Calculated properties

[HSE06 ΔSCF on r²SCAN+rVV10 geometries] OH-terminated α-cristobalite SiO2(101) bearing 4.9 single Si–OH groups per square nanometer, C atom (in a molecule with no bond to the surface; bonded to 2 H and 2 C; one of 2 alike) of intact adsorbed BuOH, adsorbed at an areal density of 0.61/nm² (remark: its lab check passed, but had no case like this): C 1s BE (vs. E_vac of the adsorbate-free surface, one-point calibration to experiment) = 290.29 eV